DFT results

## tetragonal Li6BN2H3 (I4/mmm)
r2SCAN results
ΔEf: -0.64 eV/atom

## Sr2MnFeO6 (Cc)
r2SCAN+U results
ΔEf: -2.35 eV/atom